Computed values

| crystal | space group | system | theory | remark | substitutional energy [eV] |
|---|---|---|---|---|---|
| Mg9Si5 | P63/m | Pt substituting for Si (site 3 of 3), 1 in 10 | r²SCAN | - | -1.28 |
| 4Hb-TaS₂ | P6₃/mmc, #194 | rhodium substitutional on tantalum (Rh(Ta)) (site 1 of 2), 1 in 12 | DFT-LDA | doubtful: it includes the strain energy of another functional's geometry | 1.94 |
| RuCo₂Ni₃Al₆ | Pmm2, #25 | copper substitutional on nickel (Cu(Ni)) (next to 8 Al, 5 Ni and 1 Ru), 1 in 6 | HSE | doubtful: it includes the strain energy of another functional's geometry | 0.88 |
| Bi₂Si₃O₉ | P6₃/m, #176 | rhodium substitutional on bismuth (Rh(Bi)), 1 in 4 | r²SCAN | - | 3.73 |
| IrAsTe | P2₁3, #198 | antimony substitutional on arsenic (Sb(As)), 1 in 8 | DFT-LDA | doubtful: it includes the strain energy of another functional's geometry | 0.38 |
| CuCoGaO₄ | Imma, #74 | rhodium substitutional on cobalt (Rh(Co)), 1 in 4 | rMS-RPBEl | not the ground state; doubtful: it includes the strain energy of another functional's geometry | 1.60 |
| Zr₂Cu₂Zn | P4/mbm, #127 | mercury substitutional on zinc (Hg(Zn)), 1 in 6 | r²SCAN+SOC | doubtful: it includes the strain energy of another functional's geometry | -0.35 |
| palmierite-type Sr₃V₂O₈ | - | bismuth substitutional on vanadium (Bi(V)), 1 in 4 | WC | doubtful: it includes the strain energy of another functional's geometry | 9.14 |
| TiMnCoPt | F-43m, #216 | niobium substitutional on titanium (Nb(Ti)), 1 in 8 | PET-OMat-S (machine-learned potential) | - | 1.07 |
| Lu₂Si₂O₇ | C2/m, #12 | tin substitutional on lutetium (Sn(Lu)), 1 in 6 | HSE | - | 7.38 |
| Y₅Ni₂Te | Fmmm, #69 | bromine substitutional on tellurium (Br(Te)), 1 in 4 | DFT-LDA | doubtful: it includes the strain energy of another functional's geometry | 0.58 |
| BaMgLa2O5 | Immm | K substituting for Ba, 1 in 5 | r²SCAN+SOC | - | 4.03 |
| Ge₈Si₅C₃ | Cm, #8 | arsenic substitutional on silicon (As(Si)) (site 1 of 5), 1 in 15 | GGA-PBEsol | - | 0.45 |
| CrRh₃ | Pm-3m, #221 | copper substitutional on chromium (Cu(Cr)), 1 in 8 | HSE | doubtful | 0.89 |
| Cd7Se2Te5 | R3m | Zn substituting for Cd (site 4 of 7), 1 in 21 | r²SCAN+rVV10 | doubtful: it includes the strain energy of another functional's geometry | 0.18 |
| L12 Pt3Sn | Pm-3m | Li substituting for Sn, 1 in 8 | optPBE-vdW | - | -0.35 |
| Nb₂WAlC₂ | P6₃mc, #186 | tin substitutional on aluminum (Sn(Al)), 1 in 8 | r²SCAN | - | 0.98 |
| Zr₆PdBi₂ | P31m, #157 | lead substitutional on bismuth (Pb(Bi)), 1 in 6 | GGA-PBEsol | - | 0.43 |
| Pd3Se4 | R-3m | S substituting for Se (site 1 of 2), 1 in 16 | MACE-MPA-0 (machine-learned potential) | doubtful: it includes the strain energy of another functional's geometry | 0.22 |
| AgCuAl₂Te₄ | I-4, #82 | phosphorus substitutional on tellurium (P(Te)), 1 in 16 | r²SCAN+D4 | - | 0.81 |
| MgHgZnTe3 | Cm | Cd substituting for Hg, 1 in 6 | vdW-DF2 | doubtful: it includes the strain energy of another functional's geometry | -1.08 |
| InAlP₂ | Aem2, #39 | cadmium substitutional on indium (Cd(In)) (site 1 of 2), 1 in 8 | r²SCAN+rVV10+SOC | doubtful | 1.27 |
| In₅Ga₂As₇ | P1, #1 | germanium substitutional on arsenic (Ge(As)) (site 7 of 7), 1 in 14 | SevenNet-0 (machine-learned potential) | - | 0.61 |
| Zr₂WGe₂ | P4/mbm, #127 | niobium substitutional on zirconium (Nb(Zr)), 1 in 12 | HSE | doubtful: it includes the strain energy of another functional's geometry | 1.01 |
| K2As3 | No. 69 | Rb replacing K (8-fold site), site fraction 1/12 | HSE | - | 0.02 |
| Mg₃TiRh₄ | P4/mmm, #123 | palladium substitutional on rhodium (Pd(Rh)), 1 in 16 | r²SCAN | - | -0.27 |
| GeSi₁₅ | R3, #146 | antimony substitutional on silicon (Sb(Si)) (site 5 of 7), 1 in 30 | DFT-LDA | doubtful: it includes the strain energy of another functional's geometry | 0.60 |
| Pb₂OClI | C2/m, #12 | nitrogen substitutional on oxygen (N(O)), 1 in 6 | SevenNet-0 (machine-learned potential) | - | 3.84 |
| Ag₅Cu₃ | P4/mmm, #123 | gold substitutional on silver (Au(Ag)) (site 2 of 3), 1 in 20 | HSE | doubtful: it includes the strain energy of another functional's geometry | -0.31 |
| Ti₄Nb₄Rh | I4/mmm, #139 | tantalum substitutional on niobium (Ta(Nb)), 1 in 12 | PET-MAD-S 1.6 (machine-learned potential) | - | 0.07 |
| ScCoBN | P4/nmm, #129 | indium substitutional on scandium (In(Sc)), 1 in 8 | optB86b-vdW | doubtful: it includes the strain energy of another functional's geometry | 5.06 |
| Y₂Sb | I4/mmm, #139 | silicon substitutional on antimony (Si(Sb)), 1 in 10 | r²SCAN | - | 1.01 |